First-principles data

When YOBr [P4/nmm] is calculated with r²SCAN+D4, the volumetric mass density is 4.99 g/cm³ and the energy relative to competing phases is -98 meV per atom.
We ran r²SCAN+D4 on iodine monochloride [P4/mnc, tetragonal] (nonmagnetic calculation) and found that its volumetric mass density is 3.65 g/cm³. Measurements on ICl (P21/c) find a density of 3.86 g/cm³ (293 K, approximate).
When C14 Laves phase Na2Ba [P63/mmc] is calculated with r2SCAN, the volumetric mass density is 2.15 g/cm³, the energy relative to competing phases is -4 meV per atom, the cohesive energy is 1.42 eV atom⁻¹ and the total density of states (TDOS) at EF is 0.70 per eV per atom.
We ran r2SCAN on Li3Mg4TaO8 [Cm] and found that its volumetric mass density is 4.81 g/cm³, its energy relative to competing phases is 38 meV per atom and its cohesive energy is 5.45 eV atom⁻¹.
When LiCaGe2 [Pnma] is calculated with PBEsol, the volumetric mass density is 3.91 g/cm³ and the total density of states (TDOS) at EF is 0.33 per eV per atom.
We ran r2SCAN on HgCs2F4 [I4/mmm, tetragonal] and found that its volumetric mass density is 5.73 g/cm³ and its energy relative to competing phases is -10 meV per atom.
When copper(II) sulfide [Amm2, orthorhombic] is calculated with PBEsol, the volumetric mass density is 4.89 g/cm³ and the total density of states (TDOS) at EF is 0.28 per eV per atom. Measurements on CuS (hexagonal, P63/mmc) find a density of 4.68 g/cm³ (293 K).
When RbCl3 [I4/mcm, tetragonal] is calculated with r2SCAN, the volumetric mass density is 2.52 g/cm³, the energy relative to competing phases is 30 meV per atom and the cohesive energy is 2.35 eV atom⁻¹.
We ran r2SCAN on ZnLi2Si3 [P3m1, trigonal] and found that its volumetric mass density is 2.93 g/cm³, its energy relative to competing phases is 77 meV per atom, its cohesive energy is 3.24 eV atom⁻¹ and its total density of states (TDOS) at EF is 0.18 per eV per atom.
When AgBiC2O6 [R-3, rhombohedral] is calculated with r2SCAN, the volumetric mass density is 5.54 g/cm³, the energy relative to competing phases is 28 meV per atom and the cohesive energy is 4.97 eV atom⁻¹.
We ran r2SCAN on NbThKO5 [P4/nmm, tetragonal] and found that its volumetric mass density is 5.24 g/cm³, its energy relative to competing phases is 124 meV per atom and its cohesive energy is 6.61 eV atom⁻¹.
When tetragonal PdO [P42/mmc] is calculated with r2SCAN, the volumetric mass density is 8.11 g/cm³ and the total density of states (TDOS) at EF is 0.20 per eV per atom. As measured, it has a density of 8.31 g/cm³.
When CrPS4 [C2/m] is calculated with r²SCAN+rVV10, the volumetric mass density is 2.89 g/cm³, the energy relative to competing phases is -61 meV per atom and the cohesive energy is 3.89 eV atom⁻¹. When CrPS4 (C2) is measured, the density is 2.88 g/cm³ (directly measured density).
When BiRbS2 [P2_1/c, monoclinic] is calculated with r²SCAN+rVV10, the volumetric mass density is 5.19 g/cm³, the energy relative to competing phases is 42 meV per atom and the cohesive energy is 3.27 eV atom⁻¹.
We ran r²SCAN+rVV10 on Ag2KP [P4/nmm, tetragonal] and found that its volumetric mass density is 4.71 g/cm³, its energy relative to competing phases is 24 meV per atom and its cohesive energy is 2.97 eV atom⁻¹.
When Ho2O2CN2 [P-3m1, trigonal] is calculated with r2SCAN, the volumetric mass density is 7.01 g/cm³ and the energy relative to competing phases is -70 meV per atom.
We ran r2SCAN on RhAlCu2O4 [P2/m, monoclinic] and found that its volumetric mass density is 6.18 g/cm³, its energy relative to competing phases is 1 meV per atom and its cohesive energy is 5.07 eV atom⁻¹.
We ran r2SCAN on Li2AuP [F-43m] and found that its volumetric mass density is 7.13 g/cm³, its energy relative to competing phases is 106 meV per atom and its total density of states (TDOS) at EF is 0.02 per eV per atom.
We ran r²SCAN+rVV10 on ZnCa [Cmcm, orthorhombic] and found that its volumetric mass density is 3.40 g/cm³, its energy relative to competing phases is 0 meV per atom, its cohesive energy is 2.18 eV atom⁻¹ and its total density of states (TDOS) at EF is 0.75 per eV per atom. When it is measured, the density is 3.23 g/cm³ (CrB type, X-ray density, X-ray diffraction).
We ran r2SCAN on austenitic GaFeNi2 and found that its volumetric mass density is 8.68 g/cm³, its energy relative to competing phases is 29 meV per atom, its cohesive energy is 4.44 eV atom⁻¹ and its total density of states (TDOS) at EF is 0.92 per eV per atom.
When Bi2YO3 [P-3m1, trigonal] is calculated with r²SCAN+rVV10, the volumetric mass density is 7.95 g/cm³, the cohesive energy is 5.08 eV atom⁻¹ and the total density of states (TDOS) at EF is 0.063 per eV per atom.
When CaY2Se4 [P2/m] is calculated with r²SCAN+rVV10, the volumetric mass density is 4.53 g/cm³, the energy relative to competing phases is 17 meV per atom and the cohesive energy is 5.32 eV atom⁻¹. As measured, CaY2Se4 (Yb3Se4 type) has a density of 4.47 g/cm³ (X-ray).
We ran r²SCAN+rVV10 on zinc metavanadate [R3, rhombohedral] and found that its volumetric mass density is 4.56 g/cm³ and its cohesive energy is 5.47 eV atom⁻¹. When ZnV2O6 (C2) is measured, the density is 4350 kg/m³.
When NbZrSe [P4/nmm, tetragonal] is calculated with r2SCAN, the volumetric mass density is 7.01 g/cm³, the cohesive energy is 5.83 eV atom⁻¹ and the total density of states (TDOS) at EF is 0.577 per eV per atom.
We ran r2SCAN on TlInS2-III [P63/mmc] and found that its volumetric mass density is 6.59 g/cm³, its energy relative to competing phases is -22 meV per atom and its cohesive energy is 3.29 eV atom⁻¹.
We ran r2SCAN on InRhRuTi [F-43m, cubic] and found that its volumetric mass density is 9.91 g/cm³, its cohesive energy is 5.37 eV atom⁻¹ and its total density of states (TDOS) at EF is 0.104 per eV per atom.
When ZrTe2Se [P2_1/m, monoclinic] is calculated with r²SCAN+rVV10, the volumetric mass density is 6.31 g/cm³, the energy relative to competing phases is 42 meV per atom, the cohesive energy is 4.39 eV atom⁻¹ and the total density of states (TDOS) at EF is 0.14 per eV per atom.
We ran r2SCAN on IrRuNi [Imm2, orthorhombic] and found that its volumetric mass density is 15.25 g/cm³, its energy relative to competing phases is 28 meV per atom, its cohesive energy is 6.03 eV atom⁻¹ and its total density of states (TDOS) at EF is 0.86 per eV per atom.
We ran r2SCAN on Mg2AsI [R-3m, rhombohedral] and found that its volumetric mass density is 3.85 g/cm³, its energy relative to competing phases is 24 meV per atom and its cohesive energy is 2.82 eV atom⁻¹.
When tellurium dichloride [C2, monoclinic] is calculated with r²SCAN+rVV10, the volumetric mass density is 3.82 g/cm³ and the cohesive energy is 2.19 eV atom⁻¹.
When Ga3Si5P2 [Pmm2, orthorhombic] is calculated with r2SCAN, the volumetric mass density is 3.32 g/cm³, the energy relative to competing phases is 42 meV per atom and the total density of states (TDOS) at EF is 0.10 per eV per atom.
We ran HSE06 on MgSbO4B [Pnma, orthorhombic] and found that its volumetric mass density is 3.98 g/cm³.